Calculated properties

With r²SCAN on HSE06 geometries, we obtain for the Ca_Ga–Zn_Ga pair in wurtzite gallium(III) nitride (P6_3mc, hexagonal) (charge -1, spin 1/2, about Cs symmetry, nucleus: Ga with 4 N at 1.91 to 1.96 Å, 3.42 Å from the atom with the most spin, mean of 2 alike) a quadrupole coupling eQVzz/h of ⁶⁹Ga of -11.2 MHz and a net spin on the atom (in its Voronoi cell) of -0.002 electrons.